Calculations on RuNiAl2 [P4/mmm] (under uniaxial strain of -1% in the [100] direction) with WC yield a density of states within about 0.2 eV of the Fermi level of 0.359 states/eV per atom, a mean Fermi velocity of 5.241 10⁵ m/s, an energy relative to the unstrained cell of 0.795 meV/atom and a uniaxial stress, positive in tension of -2.351 GPa.
Calculations on ScGe2SbSe5 [P3m1] with revPBE (remark: doubtful: it includes the strain energy of another functional's geometry) yield a formation energy of -0.57 eV/atom.
With SevenNet-l3i5 (machine-learned potential), we obtain for GeZr2O6 [C222] a bulk modulus of 69 GPa.
When Rh (Fm-3m) is measured, the longitudinal speed of sound is 6190 m/s (fcc, 293 K), the transverse speed of sound is 3470 m/s and the Debye temperature is 480 K (0 K). With PET-OMat-S (machine-learned potential), we obtain for Rh a longitudinal speed of sound in a polycrystal of 5.961 km/s, a transverse speed of sound in a polycrystal of 3.412 km/s and an elastic Debye temperature of 467.9 K.
Calculations on WSeTe [P-6m2] with rev-vdW-DF2 yield a density of 9.430 g/cm³, a mean distance to the nearest neighbour of 2.644 Å, a lattice constant a of 3.415 Å and a mean distance from the W site to its 6 nearest neighbours of 2.644 Å.
With HSE06, we obtain for tetragonal perovskite PbTiO3 (+2% isotropic strain within the (110) plane) a calculated smallest direct gap of 4.014 eV.
Calculations on HfTiO2S2 [Cmmm] with PBEsol yield a volume of 15.2 Å³/atom.
With PBEsol, we obtain for Ba2AlTaO6 [P4/mmm] (-1% isotropic strain within the (100) plane) a volume of 12.6 Å³/atom.
With PBE, we obtain for GaAlPSb [I2_12_12_1] a hole mass (harmonic mean over directions) of 0.145 m_e, a shear modulus (Hill average) of 36.55 GPa and a Young's modulus (Hill average) of 91.10 GPa.
Calculations on a 2D form of PbSnO2 (uniaxial Δa/a0 = +0.75%, with a the shortest lattice vector) with r²SCAN (remark: doubtful) yield an electron affinity of 3.11 eV.
With PET-OMat-S (machine-learned potential), we obtain for Al2PN [R3m] a lowest optical phonon at the zone centre (negative if imaginary) of 156.6 cm⁻¹.
With PBEsol, we obtain for SrPbRu2O6 [Pmma] (ordered Pmma structure with 33% unlike-atom pairs) a magnetic moment of 0.33 μB/atom.
Calculations on Co2NiIn3 [P-3m1] with PBE yield a density of 9.280 g/cm³, a mean distance to the nearest neighbour of 2.714 Å, a lattice constant a of 4.446 Å, a lattice constant c of 5.446 Å and a mean distance from the In site to its 8 nearest neighbours of 2.723 Å.
With PBE, we obtain for Lu3Co6Ge2 [Im-3m] a magnetic moment of 0.34 μB/atom.
With HSE06@PBE, we obtain for In3GaSe4 [P3m1] a calculated smallest direct gap of 0.829 eV.
Calculations on Cs2SnGeCl6 [P4/m] with PBE0@PBE yield a calculated band gap of 1.88 eV.
With LDA (VWN), we obtain for calomel (HgCl) an electron effective mass of 0.57 m_e.
With PBEsol, we obtain for RuCoIrPtSi8 [Pmm2] (+2.4% (001) biaxial strain, out-of-plane dimension fixed) a mean distance to the nearest neighbour of 2.396 Å, a shortest distance from Pt to its first shell of neighbours of 2.533 Å and a longest distance from Pt to its first shell of neighbours of 2.582 Å.
With PBEsol, we obtain for CsYCdSe3 [Cmcm] an electron effective mass of 0.24 m_e.
Calculations on B3 ZnO (+1% isotropic strain within the (111) plane) with RPBE yield a lowest optical phonon at the zone centre (negative if imaginary) of 332.2 cm⁻¹.
With PET-MAD-S 1.6 (machine-learned potential), we obtain for Cd3ZnS4 [P-43m] a volume of 23.8 Å³/atom.
Calculations on a sheet of In2SeS (+1% biaxial strain in its plane) with PBEsol (remark: doubtful) yield an electron affinity of 4.88 eV.
With WC, we obtain for SnSiGe2 [P-4m2] (+2.4% uniaxial strain along [001]) an energy relative to the unstrained cell of 3.057 meV/atom and a uniaxial stress, positive in tension of 1.668 GPa.
With PBE+D3(BJ), we obtain for MoSeTe [R3m] (+1% isotropic strain within the (0001) plane) a strain normal to the (0001) plane of -0.687 %.